Calculated properties

## Ga5N2P2As (space group Imm2), point defect S(N) (site 2 of 2), 1 out of 10
HSE results
calculated largest energy gap near the Fermi level: 1.182 eV
calculated energy of the lowest unoccupied state relative to the highest occupied state: 0.000 eV

## ScS (space group P63/mmc), point defect W(Sc), 1 out of 16
r2SCAN+rVV10 results
substitutional energy: 5.33 eV

## In7GaP7Sb (space group Cm), neutral point defect In(i), relative to the pure elements, supercell of 32 atoms
GGA-PBEsol results
formation enthalpy: 2.55 eV

## CaPd4Sn2(101) surface (space group I4/mcm), thickness t = 11.6 Å
optPBE-vdW results
remark: doubtful: it includes the strain energy of another functional's geometry
surface energy: 1.12 J/m2

## Na4Zn2TiSnS2Se6 (space group Cm)
r²SCAN results
remark: doubtful
direction-averaged hole mass m_h (harmonic mean): 1.041 mₑ

## MgSnGe2O6 (space group R3), sheet, 2 layers
HISS results
remark: doubtful
conduction band minimum below the vacuum level: 2.11 eV

## wolframite-type ScTaO4, point defect Ag(Sc), 25% Ag doping
PBE0 results
calculated largest energy gap near the Fermi level: 3.007 eV
calculated energy of the lowest unoccupied state relative to the highest occupied state: 2.392 eV
total magnetization of the cell: 2 Bohr magnetons
maximum local spin moment: 0.890 Bohr magnetons

## NbW2MoS8 (space group Pmm2), neutral point defect S(W) (site 1 of 2), 24-atom host supercell
rev-vdW-DF2 results
DOS near E_F (about ±0.4 eV): 0.412 states/eV per atom

## Fe4Pt (space group I4/m)
r²SCAN results
calculated VBM–CBM gap: 0.00 eV

## Ba2SnBi2 (space group C2/m)
PET-OMat-S+D3(BJ) (machine-learned potential) results
θ_D from elastic constants: 115.8 K

## Ga3PAsSb (space group Pmn21), point defect Sn(Ga) (next to 1 As, 2 P and 1 Sb), 1 out of 12
MS-PBEl results
remark: doubtful: it includes the strain energy of another functional's geometry
substitutional energy: 1.21 eV

## Mn3P(100) surface (space group I-4), thickness t = 8.8 Å
r²SCAN results
remark: doubtful
surface energy: 1.54 J/m2

## MoWPd2Pt2 (space group Pmm2)
PET-OMat-S (machine-learned potential) results
S-wave velocity of the polycrystalline material: 2.590 km/s
θ_D from elastic constants: 347.5 K

## U4Co3PtSn2 (space group Amm2)
r2SCAN+SOC results
remark: doubtful
calculated VBM–CBM gap: 0.00 eV

## Ir4SnP11 (space group Pmm2), closely spaced impurity pair
PET-OMAD-S (machine-learned potential) results
pair association energy (negative favors association): 0.196 eV

## MgSc2Ni(110) surface (space group P4/mmm), thickness t = 4.5 Å
r²SCAN results
surface energy: 1.16 J/m2